N on O's site near the interface of Al2SiO5 on GaN(0001), 0.8 Å into the amorphous Al2SiO5 from interface 1, the Ga face, (0001), of GaN against Al2SiO5, at a site bonded to 2 Al + 1 Ga | HISS (remark: one site in one model; a metastable level in HSE06; not converged with the cell's size; the same calculation in HSE06 missed its lab check) | ε(+2/+1) − E_VBM, GaN 2.23 eV | ε(+1/0) − E_VBM, GaN 0.92 eV
N at the O site near the SiO2-on-GaN polar-face interfaces, 5.8 Å into amorphous SiO2 from interface 1 (Ga face, (0001), of GaN), site bonded to 2 Si | r2SCAN meta-GGA (remark: one site in one model; one charge is only metastable; the same calculation in HSE06 missed its lab check) | ε(+1/0) − E_VBM, GaN -0.09 eV